* VCoNiSi3 (space group R3m), +2.25% uniaxial strain along [1-100]: DFT-PBEsol refractive index at 193 nm 1.661, extinction coefficient at 193 nm 2.680
* PdIn2F5 (space group P4/mmm), +2% biaxial strain in (001), no Poisson relaxation: DFT-PBEsol refractive index at 193 nm 1.213, extinction coefficient at 193 nm 1.523
* TaW4Mo5 (space group P4/mmm): DFT (r2SCAN) refractive index at 193 nm 1.095
* SnC6Si (space group Amm2): r2SCAN+rVV10 refractive index at 193 nm 1.079, extinction coefficient at 193 nm 0.928
* Cu7Si2 (space group P-3m1): DFT (r2SCAN) (remark: doubtful: two programs disagree under PBEsol) refractive index at 193 nm 1.620
* Mg2GeO4 (magnesium orthogermanate) (space group C2/m): DFT-PBEsol refractive index at 193 nm 2.073, extinction coefficient at 193 nm 0.420, long-wavelength refractive index (mean over directions) 1.900; vs measured: Mg2GeO4 (spinel, Fd-3m): refractive index 1.768 (at 589 nm)
* Ti2SiGeO8 (space group I-4m2): DFT-PBEsol refractive index at 193 nm 1.723, extinction coefficient at 193 nm 1.436, long-wavelength refractive index (mean over directions) 2.440, birefringence (extraordinary less ordinary index) 0.016